Simulation summary

Crystal  Space group  System  Method  Remark  Magnetic moment [μB/atom]  expt.
Fe3MnPtNi  P4mm  (110) surface, 7.2 Å film  LDA  doubtful  1.46  -
Ir2CaSrO6  Amm2  -  PBE  -  0.07  -
(110) B2 CoTi surface  Pm-3m  6.3 Å film  vdW-DF  -  0.02  -
CrVO2Cl2  -  sheet  PBE  -  0.83  -
bcc iron  -  -  revPBE  -  2.12  saturation moment per atom = 2.22 μB (from saturation magnetisation)
Co3NiAl4  Im-3m  -  PBE  -  0.10  -
Co  Fm-3m  -  r²SCAN+rVV10  -  1.81  saturation moment per atom = 1.7 μB (fcc, approximate value)
NaLiTiCoO4  Cm  -  PBE  -  0.38  -